When a molecule of O₂ occupying an interstice of a low-density amorphous InGaZnO₄ network (mass density 5.53 g/cm³) (relative to O₂ gas with E_F at the conduction band minimum, for a void-adjacent site whose q = 0 configuration is triplet O₂ with neither O metal-bound) is calculated with DD-PBE0 (remark: a learned potential made the glass; not checked against measurements, and a related check on crystals missed; without dispersion; one site in one model), the formation energy (charge -1) is -1.08 eV.
We ran r2SCAN ΔSCF on r2SCAN+rVV10 geometries on a Hf atom (in Cl3Hf; bonded to 3 Cl, and to 3 O of the surface) of the adsorbed product of the step O-H* + HfCl4 → O-HfCl3* + HCl on hydroxyl-terminated beta-Ga₂O₃ (010) surface carrying 5.8 OH/nm² at terminal sites and 5.8 OH/nm² at bridging sites (at a coverage of 0.73/nm²) (remark: its lab check passed, but had no case like this; its calibration, in a metal, may not carry over; the product may have lower forms; less sure for a transition metal in a compound) and found that its core-level Hf 4f7/2 binding energy (from the vacuum level of the adsorbate-free surface, calibrated to one measured line) is 22.39 eV.